First-principles data

β-SiC, chlorine dopant on a carbon site (Cl_C), q = +2, S = 1/2, n_def = 1 × 10²⁰ cm⁻³, no scattering by free electrons or holes by PBEsol (partly with r2SCAN force constants) + T-matrix and Boltzmann transport (remark: the same calculation in r2SCAN missed its lab check on dopants that give free carriers; the defect's scattering is probably a little low; leaves out scattering by the defect's spin or reorientation; from a small supercell, whose images affect the defect strongly) => mean phonon-defect scattering rate from the force-constant change alone (2 THz) 0.16 ns⁻¹, mean phonon-defect scattering rate from the force-constant change alone (3 THz) 1.0 ns⁻¹, mean phonon-defect scattering rate from the force-constant change alone (4 THz) 5.0 ns⁻¹, mean phonon-defect scattering rate from the force-constant change alone (6 THz) 130 ns⁻¹, mean phonon-defect scattering rate from the force-constant change alone (8 THz) 130 ns⁻¹, mean phonon-defect scattering rate from the force-constant change alone (12 THz) 97 ns⁻¹
CCCHC(CF)O(ads) → CCCHC(C)O(ads) + F(ads) on Al/Cu-terminated θ-CuAl2(101) by harmonic transition-state theory on RPBE//rev-vdW-DF2 (remark: the surface itself rearranges) => log10 of the forward rate constant in s⁻¹ (200 °C) 2.5, log10 of the forward rate constant in s⁻¹ (300 °C) 4.2, log10 of the forward rate constant in s⁻¹ (400 °C) 5.4, log10 of the backward rate constant in s⁻¹ (300 °C, per site at unit coverages) -14.7
amorphous 1:4:1 indium-gallium-zinc oxide, O atom (neighbours Ga at 1.80 Å (which has 4 O), In at 2.03 Å (5 O)), melt-quench model no. 2, without defects, 1 eV smearing, energy calibration from the experimental ZnO peak position by r2SCAN with a full core hole (remark: not checked against measurements; a learned potential made the glass) => peak cross-section of the O K-edge absorption (1st of 3 peaks) 0.96 Mb, peak cross-section of the O K-edge absorption (2nd of 3 peaks) 0.74 Mb, peak cross-section of the O K-edge absorption (3rd of 3 peaks) 0.61 Mb
amorphous In-Ga-Zn oxide (In:Ga:Zn = 3:1:1), O atom (bonded to 3 In and 1 Zn; 3.01 Å from the defect) at an O vacancy holding one H (charge +1; as H on metal; the missing O was bonded to 3 In and 1 Zn; nearest metals In at 2.1 Å, In at 2.2 Å, Zn at 2.6 Å, In at 2.7 Å and Zn at 2.9 Å) by HSE06 on r2SCAN geometries (remark: such values missed their lab check; a learned potential made the glass) => quadrupole coupling C_Q of ¹⁷O 2.89 MHz